Within r²SCAN+rVV10, C4H7GaO8 in No. 72 is found to have an electric field gradient Vzz at Ga of 2.34 ×10²¹ V/m², an EFG asymmetry (Ga) of 0.26, an absolute value of the nuclear quadrupole coupling constant of gallium of 9.68 MHz and a highest NQR transition frequency for Ga of 4.90 MHz.
Within DFT-r2SCAN, TiTa6W5 in No. 71 is found to have an electric field gradient Vzz at Ti of 0.68 ×10²¹ V/m², an EFG asymmetry (Ti) of 0.06, an absolute value of the nuclear quadrupole coupling constant of titanium of 4.07 MHz and a highest NQR transition frequency for Ti of 0.872 MHz.
Within DFT-r2SCAN, LaMgSi3 in No. 63 is found to have an electric field gradient Vzz at La of 4.09 ×10²¹ V/m², an EFG asymmetry (La) of 0.75, an absolute value of the nuclear quadrupole coupling constant of lanthanum of 20.3 MHz, a highest NQR transition frequency for La of 4.10 MHz, an electric field gradient Vzz at Mg of -0.94 ×10²¹ V/m² and an EFG asymmetry (Mg) of 0.34.
C2H10F7N2Ta in No. 15 was studied in r²SCAN+rVV10, where its electric field gradient Vzz at N equals 2.47 ×10²¹ V/m², its EFG asymmetry (N) equals 0.13, its absolute value of the nuclear quadrupole coupling constant of nitrogen equals 1.22 MHz, its highest NQR transition frequency for N equals 0.954 MHz, its electric field gradient Vzz at Ta equals -7.92 ×10²¹ V/m² and its EFG asymmetry (Ta) equals 0.49.
Y2Mg3Cu in No. 194 was studied in DFT-r2SCAN, where its electric field gradient Vzz at Cu equals 0.75 ×10²¹ V/m², its EFG asymmetry (Cu) equals 0.00, its absolute value of the nuclear quadrupole coupling constant of copper equals 3.98 MHz and its highest NQR transition frequency for Cu equals 1.99 MHz.
YTi2Pd8 in No. 12 was studied in DFT-r2SCAN, where its electric field gradient Vzz at Y equals 2.64 ×10²¹ V/m², its EFG asymmetry (Y) equals 0.71, its electric field gradient Vzz at Ti equals -0.73 ×10²¹ V/m², its EFG asymmetry (Ti) equals 0.60, its absolute value of the nuclear quadrupole coupling constant of titanium equals 4.39 MHz and its highest NQR transition frequency for Ti equals 0.905 MHz.
BaLaAlO4 in No. 19 was studied in DFT-r2SCAN, where its electric field gradient Vzz at Ba equals -9.94 ×10²¹ V/m², its EFG asymmetry (Ba) equals 0.71, its absolute value of the nuclear quadrupole coupling constant of barium equals 56.7 MHz, its highest NQR transition frequency for Ba equals 30.6 MHz, its electric field gradient Vzz at La equals 11.3 ×10²¹ V/m² and its EFG asymmetry (La) equals 0.44.
Ca2Mg6Ge3 in P-62m was studied in DFT-r2SCAN, where its electric field gradient Vzz at Ca equals -0.32 ×10²¹ V/m², its EFG asymmetry (Ca) equals 0.00, its absolute value of the nuclear quadrupole coupling constant of calcium equals 0.315 MHz, its highest NQR transition frequency for Ca equals 0.067 MHz, its electric field gradient Vzz at Ge equals 4.51 ×10²¹ V/m² and its EFG asymmetry (Ge) equals 0.58.
Ca5Rh2Au2 in No. 64 was studied in DFT-r2SCAN, where its electric field gradient Vzz at Rh equals 1.46 ×10²¹ V/m² and its EFG asymmetry (Rh) equals 0.28.
Ba2Zr6BCl17 in No. 87 was studied in r²SCAN+rVV10, where its electric field gradient Vzz at Ba equals -9.00 ×10²¹ V/m², its EFG asymmetry (Ba) equals 0.00, its absolute value of the nuclear quadrupole coupling constant of barium equals 51.3 MHz, its highest NQR transition frequency for Ba equals 25.7 MHz, its electric field gradient Vzz at B equals 0.051 ×10²¹ V/m² and its EFG asymmetry (B) equals 0.00.
Pm6ZnSi2S14 in P3 was studied in DFT-r2SCAN, where its electric field gradient Vzz at Zn equals 0.21 ×10²¹ V/m², its EFG asymmetry (Zn) equals 0.00, its absolute value of the nuclear quadrupole coupling constant of zinc equals 0.621 MHz and its highest NQR transition frequency for Zn equals 0.186 MHz.
Fe14NiIr in Cmmm was studied in DFT-r2SCAN, where its electric field gradient Vzz at Ni equals 1.86 ×10²¹ V/m², its EFG asymmetry (Ni) equals 0.34, its absolute value of the nuclear quadrupole coupling constant of nickel equals 7.29 MHz and its highest NQR transition frequency for Ni equals 3.71 MHz.
Within DFT-r2SCAN, Bi6MoO12 in R-3 is found to have an electric field gradient Vzz at Bi of -29.9 ×10²¹ V/m², an EFG asymmetry (Bi) of 0.67, an absolute value of the nuclear quadrupole coupling constant of bismuth of 305 MHz, a highest NQR transition frequency for Bi of 48.9 MHz, an electric field gradient Vzz at Mo of 0.58 ×10²¹ V/m² and an EFG asymmetry (Mo) of 0.00.
LaOS in No. 64 was studied in DFT-r2SCAN, where its electric field gradient Vzz at La equals 7.06 ×10²¹ V/m², its EFG asymmetry (La) equals 0.46, its absolute value of the nuclear quadrupole coupling constant of lanthanum equals 35.2 MHz, its highest NQR transition frequency for La equals 7.37 MHz, its electric field gradient Vzz at O equals 0.85 ×10²¹ V/m² and its EFG asymmetry (O) equals 0.47.
KDySiSe4 in P21 was studied in r²SCAN+rVV10, where its electric field gradient Vzz at K equals 0.87 ×10²¹ V/m², its EFG asymmetry (K) equals 0.37, its absolute value of the nuclear quadrupole coupling constant of potassium equals 1.27 MHz, its highest NQR transition frequency for K equals 0.648 MHz, its electric field gradient Vzz at Si equals -0.82 ×10²¹ V/m² and its EFG asymmetry (Si) equals 0.70.
Within DFT-r2SCAN, Sr2FeCrAsO3 in P4/nmm is found to have an electric field gradient Vzz at Fe of -1.95 ×10²¹ V/m², an EFG asymmetry (Fe) of 0.03, an electric field gradient Vzz at Cr of 6.03 ×10²¹ V/m², an EFG asymmetry (Cr) of 0.03, an absolute value of the nuclear quadrupole coupling constant of chromium of 21.9 MHz and a highest NQR transition frequency for Cr of 10.9 MHz.
Within DFT-r2SCAN, La2Ir3ZnGe4 in P-4m2 is found to have an electric field gradient Vzz at La of 5.69 ×10²¹ V/m², an EFG asymmetry (La) of 0.86, an absolute value of the nuclear quadrupole coupling constant of lanthanum of 28.3 MHz, a highest NQR transition frequency for La of 5.59 MHz, an electric field gradient Vzz at Zn of 0.10 ×10²¹ V/m² and an EFG asymmetry (Zn) of 0.00.
Sr3CaIr8 in No. 160 was studied in DFT-r2SCAN, where its electric field gradient Vzz at Ca equals -0.01 ×10²¹ V/m².
Y3Ru3Al in No. 63 was studied in DFT-r2SCAN, where its electric field gradient Vzz at Al equals 4.23 ×10²¹ V/m², its EFG asymmetry (Al) equals 0.59, its absolute value of the nuclear quadrupole coupling constant of aluminum equals 15.0 MHz and its highest NQR transition frequency for Al equals 4.25 MHz.
Y2FeIr4Si3 in No. 115 was studied in DFT-r2SCAN, where its electric field gradient Vzz at Y equals 3.38 ×10²¹ V/m², its EFG asymmetry (Y) equals 0.63, its electric field gradient Vzz at Fe equals 1.48 ×10²¹ V/m² and its EFG asymmetry (Fe) equals 0.00.
Within DFT-r2SCAN, Hf3TiPt2N in No. 71 is found to have an electric field gradient Vzz at Ti of -8.68 ×10²¹ V/m², an EFG asymmetry (Ti) of 0.34, an absolute value of the nuclear quadrupole coupling constant of titanium of 51.8 MHz, a highest NQR transition frequency for Ti of 11.0 MHz, an electric field gradient Vzz at N of 2.95 ×10²¹ V/m² and an EFG asymmetry (N) of 0.14.
Within r²SCAN+rVV10, defect chalcopyrite HgGa2Se4 is found to have an electric field gradient Vzz at Se of -16.5 ×10²¹ V/m² and an EFG asymmetry (Se) of 0.50.
NbWMo6 in No. 123 was studied in DFT-r2SCAN, where its electric field gradient Vzz at Nb equals 0.68 ×10²¹ V/m², its EFG asymmetry (Nb) equals 0.00, its absolute value of the nuclear quadrupole coupling constant of niobium equals 5.26 MHz, its highest NQR transition frequency for Nb equals 0.876 MHz, its electric field gradient Vzz at W equals -2.20 ×10²¹ V/m² and its EFG asymmetry (W) equals 0.00.
SnVF2 in No. 12 was studied in r²SCAN+U+rVV10, where its electric field gradient Vzz at Sn equals 6.67 ×10²¹ V/m², its EFG asymmetry (Sn) equals 0.25, its electric field gradient Vzz at V equals 1.32 ×10²¹ V/m², its EFG asymmetry (V) equals 0.19, its absolute value of the nuclear quadrupole coupling constant of vanadium equals 1.66 MHz and its highest NQR transition frequency for V equals 0.355 MHz.
Ti9In2Ga in No. 123 was studied in DFT-r2SCAN, where its electric field gradient Vzz at In equals 0.08 ×10²¹ V/m², its EFG asymmetry (In) equals 0.00, its absolute value of the nuclear quadrupole coupling constant of indium equals 1.51 MHz, its highest NQR transition frequency for In equals 0.251 MHz, its electric field gradient Vzz at Ga equals -0.35 ×10²¹ V/m² and its EFG asymmetry (Ga) equals 0.00.
Within DFT-r2SCAN, YZr2Fe9 in No. 166 is found to have an electric field gradient Vzz at Y of 5.03 ×10²¹ V/m², an EFG asymmetry (Y) of 0.00, an electric field gradient Vzz at Zr of 1.51 ×10²¹ V/m², an EFG asymmetry (Zr) of 0.00, an absolute value of the nuclear quadrupole coupling constant of zirconium of 6.43 MHz and a highest NQR transition frequency for Zr of 1.93 MHz.
Within DFT-r2SCAN, LaAg(SeO4)2 in No. 164 is found to have an electric field gradient Vzz at Se of -7.69 ×10²¹ V/m² and an EFG asymmetry (Se) of 0.00.
Within r²SCAN+rVV10, AgSn2Bi in R-3m is found to have an electric field gradient Vzz at Ag of -2.26 ×10²¹ V/m², an EFG asymmetry (Ag) of 0.00, an electric field gradient Vzz at Sn of -8.99 ×10²¹ V/m², an EFG asymmetry (Sn) of 0.00, an electric field gradient Vzz at Bi of -16.6 ×10²¹ V/m² and an EFG asymmetry (Bi) of 0.00.
RbYTe2O8 in No. 15 was studied in DFT-r2SCAN, where its electric field gradient Vzz at Rb equals 1.03 ×10²¹ V/m², its EFG asymmetry (Rb) equals 0.42, its absolute value of the nuclear quadrupole coupling constant of rubidium equals 3.31 MHz, its highest NQR transition frequency for Rb equals 1.71 MHz, its electric field gradient Vzz at Y equals 3.22 ×10²¹ V/m² and its EFG asymmetry (Y) equals 0.64.
CaMgHgCl6 in No. 163 was studied in r²SCAN+rVV10, where its electric field gradient Vzz at Ca equals 0.034 ×10²¹ V/m², its EFG asymmetry (Ca) equals 0.00, its absolute value of the nuclear quadrupole coupling constant of calcium equals 0.033 MHz, its highest NQR transition frequency for Ca equals 0.007 MHz, its electric field gradient Vzz at Mg equals -0.036 ×10²¹ V/m² and its EFG asymmetry (Mg) equals 0.00.
Within DFT-r2SCAN, delafossite CuInO2 in R-3m is found to have an electric field gradient Vzz at Cu of -8.62 ×10²¹ V/m², an EFG asymmetry (Cu) of 0.00, an absolute value of the nuclear quadrupole coupling constant of copper of 45.9 MHz, a highest NQR transition frequency for Cu of 22.9 MHz, an electric field gradient Vzz at In of 7.78 ×10²¹ V/m² and an EFG asymmetry (In) of 0.00.
Within DFT-r2SCAN, Y2ScRu2 in No. 71 is found to have an electric field gradient Vzz at Y of -3.84 ×10²¹ V/m², an EFG asymmetry (Y) of 0.14, an electric field gradient Vzz at Sc of 4.93 ×10²¹ V/m², an EFG asymmetry (Sc) of 0.25, an absolute value of the nuclear quadrupole coupling constant of scandium of 26.2 MHz and a highest NQR transition frequency for Sc of 5.58 MHz.